Simulation summary

thermal ALD of Mo on Mo(110) from MoOF4, then AlH3(N(CH3)3) (doses: 10 Pa for 2 s then 100 Pa for 10 s, with 5 s purges) was studied in a mean-field microkinetic model on RPBE//rev-vdW-DF2 (worse than guessing on published processes) (remark: this model missed its lab check; some by-products' volatility is assumed; saturation is unsure, as dense layers rebuild the surface; the cycles deposit an excess of the co-reactant's metal, with solid Al2O3 favoured; the co-reactant alone keeps depositing its own metal), where its net Mo GPC at 400 °C equals 0.00 atoms/nm².